Computed values

## (111)-oriented L12 Ni3Cu surface
DFT-r2SCAN results
surface energy: 1.98 J/m²

## BaHgS2 (space group Pmc21)
at 0 K, r²SCAN results
largest clamped Pockels coefficient r: 5.50 pm/V
largest clamped n³r over the permittivity along the field: 5.12 pm/V
clamped n³r in the best direction: 80.2 pm/V